First-principles data

With rev-vdW-DF2, we obtain for the sublimation 1/2 Ti2(dmae)4(C2H4O2)2(s) → TiC10H24N2O4(g) (C2H4O2 has SMILES [O-]CC[O-]) (P-1 molecular crystal with 1 formula unit in the primitive unit cell) (remark: this method missed its lab check on differences between like compounds; probably too high, as the crystal has no thermal expansion or disorder) an entropy of sublimation at 298 K and 1 bar of 217 J/(mol K). Calculations on solid Sc(C5HMe4)3 (C5HMe4 has SMILES Cc1c(C)c(C)[cH-]c1C) (molecular solid in R-3, primitive cell of 2 formula units, assumed to pack like the corresponding lutetium compound) with rev-vdW-DF2 (remark: this method missed its lab check on differences between like compounds; probably too high, as the crystal has no thermal expansion or disorder) yield an entropy of sublimation at 298 K and 1 bar of 240 J/(mol K). With rev-vdW-DF2, we obtain for solid Ga(C5H7O3)3 (C5H7O3 has SMILES COC(=O)C=C(C)[O-]) (molecular solid in P-1, primitive cell of 2 formula units, assumed to pack like the corresponding aluminum compound) (remark: this method missed its lab check on differences between like compounds; probably too high, as the crystal has no thermal expansion or disorder; a very soft mode may overstate the entropy and pressure) an entropy of sublimation at 298 K and 1 bar of 294 J/(mol K).